Calculated properties

crystal, symmetry, theory, Debye temperature θD [K], measured
ZnTe, -, r2SCANh, 232, Debye temperature 223 K
ZrSiS, "P4/nmm, #129", HSE06, 580, -
MgO, -, PBE0, 947, "Debye temperature 946 K (calorimetric, low-temperature limit)"
NdAlGe, "I4₁md, #109", HSE06, 367, -